Simulation summary

Formula; Symmetry; Theory; Theoretical band gap [eV]
Pb2Ti3O8; C2/m, monoclinic; DD-r2SCANH with spin-orbit coupling; 3.12
BaCdAsF; P4/nmm; r²SCAN; 1.30
PbZrO4; I41/a; HSE06 with spin-orbit coupling; 3.05
Ba3Mn2RuO9; R3m, rhombohedral; HSE; 1.81
Co3O2F4; P21/c, monoclinic; HSE; 2.26
BiScTe3; P21/m, monoclinic; HSE; 1.16
Li3Sc(BO3)2; P21/c, monoclinic; SCAN; 5.29
Sr12Co6GeSi11O42; P1, triclinic; r2SCAN+U; 3.54